{"formula": "rhodium vanadate (RhVO4)", "sg": "I4_1md", "xc": "r2SCAN with the gap of HSE06, with independent particles", "k (film, λ = 193 nm)": 1.51, "n_film(193 nm)": 2.20}
{"formula": "GaHfNbO6 (gallium hafnium niobium oxide)", "sg": "P4_2nm", "xc": "r2SCAN with the gap of HSE06, with independent particles", "k (film, λ = 193 nm)": 1.43, "n_film(193 nm)": 1.97}
{"formula": "CaBi2O4", "sg": "P1", "xc": "r2SCAN with the gap of HSE06, with independent particles", "k (film, λ = 193 nm)": 1.25, "n_film(193 nm)": 2.24}
{"formula": "ordered Mg0.25Zn0.75Sb2O4", "sg": "C222", "xc": "r2SCAN+rVV10 with the gap of HSE06, with independent particles", "k (film, λ = 193 nm)": 1.14, "n_film(193 nm)": 1.97}
{"formula": "NaLiYScSeS3", "sg": "R3m", "xc": "r2SCAN with the gap of HSE06, with independent particles", "k (film, λ = 193 nm)": 1.15, "n_film(193 nm)": 2.21}
{"formula": "ZnIn2SnN4 (zinc indium tin nitride)", "sg": "Pmn2_1", "xc": "r2SCAN+rVV10 with the gap of HSE06, with independent particles", "k (film, λ = 193 nm)": 1.13, "n_film(193 nm)": 2.25}
{"formula": "PrRe4Si2", "sg": "Cmmm", "xc": "r2SCAN, with independent particles", "k (film, λ = 193 nm)": 2.58, "n_film(193 nm)": 1.84, "thickness for OD 3 at 193 nm [nm]": 41}
{"formula": "Th2PN2H", "sg": "Cmcm", "xc": "r2SCAN+D4 with the gap of HSE06, with independent particles", "k (film, λ = 193 nm)": 1.91, "n_film(193 nm)": 2.02}
{"formula": "ordered CoGa0.5Al0.5", "sg": "Fm-3m", "xc": "r2SCAN, with independent particles", "k (film, λ = 193 nm)": 2.03, "n_film(193 nm)": 2.86, "thickness for OD 3 at 193 nm [nm]": 50}
{"formula": "LaIr2BeSi", "sg": "I4mm", "xc": "r2SCAN, with independent particles", "k (film, λ = 193 nm)": 1.96, "n_film(193 nm)": 1.95, "thickness for OD 3 at 193 nm [nm]": 54}
{"formula": "La2PdPtO5 (lanthanum palladium platinum oxide)", "sg": "P2/m", "xc": "r2SCAN with the gap of HSE06, with independent particles", "k (film, λ = 193 nm)": 1.00, "n_film(193 nm)": 2.34}
{"formula": "Ca7Pd3O12 (calcium palladium oxide)", "sg": "C2", "xc": "r2SCAN with the gap of HSE06, with independent particles", "k (film, λ = 193 nm)": 1.12, "n_film(193 nm)": 2.29}